Simulation summary

| formula | symmetry | case | method | remark | result |
|---|---|---|---|---|---|
| near-interface oxygen interstitial in SiO2/4H-SiC(11-20) | - | 0.8 Å past interface 1 into the amorphous SiO2, for q = 0 bound to 2 Si, for q = -2 bound to 2 Si, EF at the 4H-SiC valence-band edge, reference O2 molecules | r2SCAN | one site in one model; includes a wider rearrangement of the stack; the defect moves or rebonds away from this site; not converged with the cell's size; its depth differs with its charge; not checked against measurements | formation energy (q = -2) 2.22 eV |
| [VO2F3]²⁻, H⁺/[VOF3(OH)]²⁻ couple in aqueous solution | - | - | PBE0-D3(BJ)/SMD//B3LYP-D4 with 12 explicit outer waters | the method's mean absolute error on like measurements is 0.19 V | standard electrode potential relative to the standard hydrogen electrode (SHE) 0.84 V |
| interfacial diffusion of Ru at the Rh(111)/α-quartz SiO2(0001) coincidence interface with O termination | - | 13:4 coincidence cell, rotation angle 13.9°, SiO2 strained by -1.5% and -1.5% | RPBE | the same calculation in r2SCAN missed its lab check; an idealized interface; not relaxed in its magnetic state | segregation energy from the Rh lattice interior, most stable bulk site as reference (negative = stable segregation) -0.65 eV |
| Si-I | - | N-Sn pair (N(i)–Sn(Si)), spin-polarized, total moment 1 μB at charge state 0 and 0 μB at charge state -1, not the lowest-energy structure but a metastable one at charge state 0 | DD-r2SCAN | such values missed their lab check | structural relaxation energy of the q = 0 state from the atomic positions of the q = -1 state 0.23 eV; Huang–Rhys factor in charge state 0, starting from the geometry of charge state -1 12; ħω_eff, charge state q = 0, along the 0/-1 configuration coordinate 19 meV; structural relaxation energy of the q = -1 state from the atomic positions of the q = 0 state 0.17 eV; Huang–Rhys factor in charge state -1, starting from the geometry of charge state 0 9.2; ħω_eff, charge state q = -1, along the 0/-1 configuration coordinate 19 meV |
| amorphous gallium zinc oxide with an atomic Ga:Zn ratio of 5:1 | - | O atom (bonded to 3 Ga; 3.52 Å from the defect) at interstitial H (charge +1; as a hydroxyl; nearest metals Ga at 2.3 Å, Ga at 2.4 Å, Ga at 2.5 Å, Ga at 2.6 Å and Ga at 3.4 Å) | HSE06 on r2SCAN geometries | such values missed their lab check; a learned potential made the glass; includes a lasting rearrangement of the glass | C_Q (e²qQ/h) of ¹⁷O 5.97 MHz |
| in-plane migration of the substitutional Co plus Ru-site vacancy pair along the Σ3 (111)[1-10] symmetric tilt boundary of RuAl with the CsCl structure | - | - | r2SCAN | not checked against measurements | E_segr vs the same defect in bulk RuAl (<0 = bound) -0.80 eV |
| transition state in the aqueous cleavage of the Al-O bond of Al(OH)2(H2O)-OSi(OH)3 (a cluster model of a silicate of Al) by water (helped by NH3) | - | 3 further explicit waters, etchant at 1 mol/L, hydrolysis; at this point: Al-O breaks and H transfer | ωB97M-V/SMD//B3LYP-D4 | - | Wiberg bond index of the Al–O bond to the leaving group 0.17; IAO-derived charge of the aluminum center 1.50 e; IAO partial charge of the leaving oxygen atom -0.91 e |
| wurtzite AlN | P63mc | C on N's site next to Ga on Al's site, charge 0, spin 1/2, about C1 symmetry, nucleus: Al with 3 N at 1.87 to 1.89 Å and 1 C at 2.04 Å, 2.04 Å from the atom with the most spin | r2SCAN on HSE06 geometries | the isotropic part lacks core polarization | a_iso(²⁷Al) 53.6 MHz; b(²⁷Al) = (A∥ − A_iso)/2 17.7 MHz |
| adsorbate-free Ir (111) facet | - | C atom (bonded to 2 H, N and C) of intact adsorbed HNEtMe, at a coverage of 0.98/nm² | PBEsol ΔSCF on r2SCAN+rVV10 geometries | its lab check passed, but had no case like this | C 1s core-level binding energy (CLBE, Fermi-level reference, aligned to one measured peak) 285.45 eV |
| ZrHfO4 | Pc | substitutional Rh on the Hf site (Rh(Hf)), M_tot = 1 μ_B at q = 0, M_tot = 0 μ_B at q = -1 | HSE06 + one-dimensional multiphonon theory | the host also self-traps holes; from an extrapolated curve; other routes probably dominate; depends on where the coupling is taken; such values missed their lab check badly, and real capture can be far faster | hole trapping cross-section at 300 K, direct multiphonon mechanism, trap charge -1 before capture 1.4e-17 cm²; hole trapping cross-section at 150 K, direct multiphonon mechanism, trap charge -1 before capture 9.7e-18 cm²; hole trapping cross-section at 450 K, direct multiphonon mechanism, trap charge -1 before capture 2.8e-17 cm²; direct multiphonon rate coefficient for hole capture at T = 300 K into the defect with initial charge q = -1 1e-10 cm³/s; Ea of the hole-capture cross-section σp(T) around 300 K (initial charge state q = -1) 0.04 eV |
| Ni at the Σ9 (114)[1-10] symmetric tilt grain boundary in fcc Rh | - | substituting for Rh, 0.82 solute atoms per nm² | r2SCAN | the functionals differ on the solute's moment | m_Ni, magnetic moment of the Ni solute 0.66 Bohr magnetons |
| amorphous indium zinc oxide with an atomic In:Zn ratio of 5:1 | - | In atom (with a share of the trapped electrons; neighbours O at 2.07, 2.15, 2.26, 2.33 and 2.37 Å; nearest metal In at 2.89 Å; 4.11 Å from the defect) at interstitial H (charge -1; as a hydroxyl; nearest metals In at 2.5 Å, In at 2.5 Å, In at 2.6 Å, In at 2.9 Å and In at 2.9 Å) | HSE06 ΔSCF on r2SCAN geometries | not checked against measurements; a learned potential made the glass; the structure isn't a minimum in HSE06; it may ionize in a larger cell; metals trap two of the electrons, and in HSE06 such forms are almost never as stable as charge +1; includes a lasting rearrangement of the glass; without the cell's charged background, about 0.2 eV higher per unit of positive charge | In 3d binding energy relative to the average for indium in the defect-free film -0.58 eV |
| β-Si3N4(0001) with 6.0 NH2 and 6.0 NH per nm² | - | reaction N-H* + In(acac)3 → N-In(acac)2* + Hacac (first ligand exchange), 1.50 nm² cell | rev-vdW-DF2//r2SCAN+rVV10 | r2SCAN+rVV10 missed its lab check on barriers; a higher saddle may lie on the way; no saddle was found | activation energy from the adsorbed state 1.57 eV; maximum rise in energy from any state to a later one on the full reaction and desorption profile 1.57 eV |
| amorphous Ga-Zn oxide (Ga:Zn = 1:5) | - | O atom (neighbours Zn at 1.93 Å (which has 3 O), Zn at 1.97 Å (4 O), Zn at 2.01 Å (4 O), Zn at 2.02 Å (4 O); 2.79 Å from the defect) at an O vacancy (charge 0; the missing O was bonded to 5 Zn; nearest metals Zn at 1.9 Å, Zn at 2.0 Å, Zn at 2.1 Å, Zn at 2.4 Å and Zn at 2.6 Å), 1 eV broadening, energy scale calibrated to ZnO's measured peak | LAK with a full core hole on r2SCAN geometries | such values missed their lab check; a learned potential made the glass | O K-edge XANES onset energy at σ = 0.25 Mb 531.76 eV; absorption-weighted mean photon energy ⟨E⟩ at the O K edge from 528 to 548 eV 538.55 eV; position of the 1st of 3 absorption peaks at the O K edge 534.1 eV; O K-edge absorption peak energy (2nd of 3 peaks) 536.3 eV; O K-edge photoabsorption peak location (no. 3 of 3) 545.1 eV |
| amorphous indium gallium zinc oxide with an atomic ratio of In:Ga:Zn = 1:4:1 | - | Ga atom (with a share of the trapped electrons; neighbours O at 1.96, 2.01 and 2.03 Å; nearest metal Ga at 3.11 Å; 1.55 Å from the defect) at an O vacancy (charge 0; the missing O was bonded to 1 In and 3 Ga; nearest metals Ga at 1.5 Å, Ga at 2.0 Å, Ga at 2.4 Å, In at 2.5 Å and Ga at 3.2 Å) | r2SCAN | a learned potential made the glass | gain ΔNs in sphere-integrated s-state occupation, referenced to the same atom in the defect-free system 0.20 |
| ferroelectric orthorhombic HfO2 | - | Y-Sr pair (Y(Hf)–Sr(Hf)), ground-state configuration in each charge state | HSE06 | the pair may not be bound; its two charges lie on unlike sites or axes; not checked against measurements | Fermi level above EV at which the stable charge state changes between -1 and -3, for a hydrostatic volume change of -1.5% 1.480 eV; Fermi level above EV at which the stable charge state changes between -1 and -3, for a hydrostatic volume change of +1.5% 1.415 eV; defect level E(-1/-3) − Ev, (001) biaxial strain of -2% 1.515 eV; defect level E(-1/-3) − Ev, (001) biaxial strain of +2% 1.362 eV; ε(-1/-3) − E_VBM under [100] uniaxial stress at -1% strain 1.419 eV; ε(-1/-3) − E_VBM under [100] uniaxial stress at +1% strain 1.470 eV |